According to PBE, the (001) surface of Ge (P43212) (5.4 Å film, hydrogen-capped) has a slab thickness between the outermost non-H nuclei of 3.998 Å and a minimum interatomic distance excluding H atoms of 2.442 Å.

According to PBE, the (0 1 0) surface of TiSi (Cmmm, orthorhombic) (10.5 Å thick) has an average nearest-neighbor distance of 2.642 Å, a film thickness t from the outermost nuclear positions of 8.511 Å and a minimum atomic pair distance r_min of 2.641 Å.

According to PBE, a 2D form of TaRhS4 has an average nearest-neighbor distance of 2.388 Å, a vertical distance between the top and bottom atoms of 3.248 Å, an a of 3.465 Å, a b-axis length of 11.45 Å and an average distance between S and its 3 nearest neighbours of 2.437 Å.

At the PBE level, Hf5NbC6 (C2/m, monoclinic) shows a ΔH_f of -0.96 eV/atom.

At the HSE06@PBE level, the (110) surface of AlN (F-43m) (15.5 Å film) shows an ionization energy of 6.57 eV. In experiments on AlN (P63mc), the ionisation energy is 9.5 eV (air-exposed epitaxial film, unchanged after sputter and anneal, synchrotron ARUPS).

At the PW91 level, the (10-10) surface of TiMoC2 (R-3m, rhombohedral) (4.4 Å thick) shows an electronic DOS in a window of about ±0.2 eV centered on the Fermi energy of 0.530 states/eV per atom.

At the LDA level, LaYTa2O8 (C2, monoclinic) shows an average volume per atom of 12.4 A^3/atom.

At the PBE level, Sc2Pb (P6_3/mmc, hexagonal) shows an electronic DOS in a window of about ±0.2 eV centered on the Fermi energy of 1.689 states/eV per atom.

According to PBEsol, the V_Si^0 defect in willemite-II Si3N4 (28 atoms per supercell) has a cell spin magnetic moment of 4 μ_B and a max. atomic spin moment m_s of 0.413 μ_B.

At the r2SCAN+SOC level, the Al_Si defect (5-fold site) in ThCoSi3 (I4mm, tetragonal) (substitution level 1/15) shows an electronic DOS in a window of about ±0.4 eV centered on the Fermi energy of 0.355 states/eV per atom.

At the MACE-MPA-0 (machine-learned potential) level, the (1 0 0) surface of Zr2Ti2NbN5 (C2/m, monoclinic) (13.4 Å thick) shows a surface energy γ of 2.40 J m⁻².

According to PBEsol, the Pd_Co defect in ScZrCo4 (F-43m, cubic) (substitution level 1/16) has a substitutional energy of -0.09 eV.

According to r²SCAN, the V_Ag^0 defect (site 1 of 2) in Ag2ReTcO8 (I-4, tetragonal) (24-atom supercell, referenced to the pure elements) has an energy of formation of 1.92 eV.

According to PBE+D3, ordered Ge0.5Si0.5O2 (C222_1, orthorhombic) has a computed smallest direct gap of 3.984 eV.

According to HSE06@PBE, the (0 1 0) surface of ordered Sn0.5Ge0.5Te (Cm, monoclinic) (8.5 Å thick) has a CBM depth below vacuum of 3.80 eV.

According to HSE06, the H_i^0 defect in GeSi11 (C2, monoclinic) (36 atoms per supercell) (remark: doubtful) has a cell spin magnetic moment of 0.000 μ_B and a max. atomic spin moment m_s of 0.000 μ_B.

According to PBE0@PBE, ordered SnSe0.5S1.5 (P-3m1, trigonal) has a computed smallest direct gap of 2.634 eV.

According to PBE, the Li_i^0 defect in MgSnN2 (P-6m2, hexagonal) (32 atoms per supercell) has an electronic DOS in a window of about ±0.4 eV centered on the Fermi energy of 0.047 states/eV per atom.

At the r²SCAN level, the As_Se defect (6-fold site) in a sheet of ordered Sb2Se1.5Te1.5 (substitution level 1/6) shows an electron work function of 5.29 eV.

At the r²SCAN level, Co3Ni2Si10 (P-1) shows an electronic DOS in a window of about ±0.4 eV centered on the Fermi energy of 0.196 states/eV per atom.

According to PBE+D3, Ga8Al2AsP3Sb6 (P1, triclinic) (remark: doubtful: it includes the strain energy of another functional's geometry) has a ΔH_f of -0.25 eV/atom.

According to HSE06@PBE, a 2D form of WMoSe3Te (P2/m, monoclinic) (2-layer stack) has a computed smallest direct gap of 1.702 eV.

At the PBE level, the (11-20) surface of AgCuBr2 (P3m1, trigonal) (6.3 Å thick) shows a CBM depth below vacuum of 3.92 eV.

At the PBE+D3(BJ) level, the V_P^0 defect (6-fold site) in P4Te3 (R-3m, rhombohedral) (28 atoms per supercell) shows an electronic DOS in a window of about ±0.4 eV centered on the Fermi energy of 0.319 states/eV per atom.